First-principles data

r²SCAN run on AlHf3N (No. 63) finished: crystallographic density Dx = 11.55 g/cm³, formation energy ΔEcp relative to the most competing phases = -37 meV per atom, cohesive energy (E_coh) = 6.60 eV atom⁻¹, DOS(EF) = 0.46 per eV per atom [experiment: AlHf3N (phase not stated): density = 11.2 g/cm³ (ceramic)]
r²SCAN run on InNaCl3 (No. 4) finished: crystallographic density Dx = 3.15 g/cm³, formation energy ΔEcp relative to the most competing phases = 19 meV per atom, cohesive energy (E_coh) = 3.05 eV atom⁻¹
r²SCAN run on Gd3AlS6 (Cmc21) finished: crystallographic density Dx = 4.90 g/cm³, formation energy ΔEcp relative to the most competing phases = -15 meV per atom, cohesive energy (E_coh) = 5.44 eV atom⁻¹
r²SCAN run on ScBC (No. 194) finished: crystallographic density Dx = 4.20 g/cm³, formation energy ΔEcp relative to the most competing phases = 45 meV per atom, cohesive energy (E_coh) = 6.60 eV atom⁻¹, DOS(EF) = 0.12 per eV per atom